AgPd$_{5}$ [P4/mmm]
functional: PET-OMat-S (machine-learned potential)
atomic volume: 15.7 Å^3/atom

Sc5InN6 [Pmmm], neutral N interstitial, 48-atom cell, from the pure elements
functional: HSE06 hybrid DFT
remark: doubtful: it includes the strain energy of another functional's geometry
ΔE$_{f}$: 4.01 eV

Nb$_{5}$Ta$_{7}$Li$_{4}$O$_{32}$ [P1]
functional: SevenNet-0+D3(BJ) (machine-learned potential)
polycrystalline transverse sound velocity: 2.824 km/s
Debye temperature from elastic constants: 413.4 K

CrEuO$_{3}$, (001)-cut slab, approximately 8 Å thick
functional: GGA-PBEsol
remark: not the ground state
magnetic moment: 1.80 μB/atom

Ti3AsSe3 [P63/m], (0001) surface, 3.5 Å film
functional: GGA-PBEsol
computed E$_{g}$ (direct): 0.412 eV

RuTa$_{2}$Si$_{2}$ [C2/m], (100) facet, 8.6 Å thick layer
functional: HSE06 hybrid DFT
work function Φ: 4.22 eV

ZnCdMgS$_{3}$ [P6$_{3}$mc], (10$\bar{1}$0) facet, 10.3 Å thick layer
functional: r2SCAN meta-GGA
electron affinity (EA): 4.05 eV

Al$_{2}$Cu$_{2}$Pt [P3m1]
functional: HSE06 hybrid DFT
density of states N(E) averaged over approximately E$_{F}$ ± 0.2 eV: 0.268 states/eV per atom

CuAsSe [Pnma], (100) surface, 5.8 Å film
functional: GGA-PBEsol
computed band gap: 0.00 eV

sodium tetraiodoaluminate [I$\bar{4}$], (100) facet, 10.7 Å thick layer
functional: DFT-LDA
computed band gap: 3.66 eV

Al$_{3}$Ag$_{4}$ [P1], neutral B interstitial ($\mathrm{B_{i}}$), 28-atom simulation cell, Al-rich chemical potentials
functional: r2SCAN meta-GGA
ΔE$_{f}$: 1.11 eV

calcium scandate [Cmcm]
functional: r2SCAN meta-GGA
electron effective mass m*: 0.88 mₑ